Simulation summary

| Formula | Symmetry | Case | Functional | Remark | Atomic volume [Å³/atom] |
|---|---|---|---|---|---|
| rhombohedral KInCl2 | R-3m | - | r²SCAN | - | 39.1 |
| orthorhombic GeSi2 | Imma | (001)-plane biaxial strain: -1% | GGA-PBEsol | - | 20.6 |
| cubic Pd7Ni | Fm-3m | - | vdW-DF-C09 | doubtful: the run may have ended in a false, metastable or unconverged electronic or spin state | 14.1 |
| Lu2ZnSb | Amm2 | - | PET-OMAD-S (machine-learned potential) | - | 23.1 |